titanium tantalum silicide TiTaSi$_4$ in F222 / r2SCAN / a 4.788 Å / b-axis length 8.299 Å / c 8.589 Å
magnesium cadmium mercury telluride MgCd$_2$Hg$_2$Te$_5$ in Imm2, (010) surface, 9.2 Å thin film / HSE12s / ionization energy 5.70 eV
(111)-oriented intermetallic Co$_3$Ni surface in Pm$\bar{3}$m, 8.0 Å thin film / mBEEF (remark: doubtful) / spin polarization P close to the Fermi level -72.58 %
inverse Heusler Mn2CoGe in F-43m, Zn substituting for Co, 25% Zn / r2SCAN (remark: doubtful) / D(E) averaged from about 0.4 eV below to about 0.4 eV above E$_F$ 0.523 states/eV per atom / spin polarization P close to the Fermi level 14.85 % / total magnetization of the cell 11.04 μ_B / maximum atom-resolved spin moment 3.462 μ_B
CuBi3O6 in P2/m, (110) surface, 6.3 Å film / HSE06 / ionization energy 5.88 eV
intermetallic CrAl$_4$, (101) slab, approximately 12 Å in thickness, {215}-oriented with respect to the parent tetragonal axes / PBEsol / workfunction 4.26 eV
(111)-oriented Pd$_6$BBi$_2$ surface in Fm$\bar{3}$m, 9.6 Å thin film / PET-OMAD-S (machine-learned potential) / specific surface energy 0.77 J/m^2
wurtzite MgTe / DD-r²SCANH / calculated widest DOS gap near the Fermi level E$_F$ 4.112 eV / calculated highest occupied to lowest unoccupied eigenvalue gap 4.112 eV [lab value: band gap = 3.49 eV (β, wurtzite, direct)]